Task: estimate the ωB97M-V//r2SCAN+rVV10 result for hexafluorobutadiene adsorbed on Si(100)-(2×1), with one OH and one H on each dimer, and every OH on the same side of the row (coverage 0.85 per nm², reacted: split into C4F5 (on Si) and F (on Si), 1 C-F bond opened) (remark: not checked against measurements; other products may be lower).
Answer: reactive adsorption energy from the gas (negative if exothermic) -3.05 eV